DFT results

Q: What does ωB97X-D3(BJ) give for the post-reaction complex for the gas-phase ligand metathesis TaI5 + Zn(C2H5)2 → Ta(C2H5)I4 + Zn(C2H5)I (S = 0)?
A: The r(Ta–I) of the scissile bond is 2.83 Å, the Mayer bond order of the Ta–I bond broken in the reaction is 0.77, the r(Zn–C) of the scissile bond is 4.48 Å, the Mayer bond order of the Zn–C bond broken in the reaction is 0.00, the Ta–C distance (bond formed in the reaction) is 2.12 Å and the MBO(Ta–C) for the bond formed during the reaction is 1.16.

Task: estimate the ωB97X-D3(BJ) result for the gas-phase ligand exchange TaI5 + Al(CH3)3 → Ta(CH3)I4 + Al(CH3)2I.
Answer: Ta–I interatomic distance for the bond that reacts in the first reactant 2.61 Å, Mayer bond order (MBO) of the reactive Ta–I bond in the first reactant 1.26, Hirshfeld partial charge on the Ta atom of the first reactant 0.34 e, Al–C interatomic distance for the bond undergoing reaction in the second reactant 1.96 Å, Mayer bond index for the Al-C bond that reacts in the second reactant 1.05 and Hirshfeld charge on Al in the second reactant 0.59 e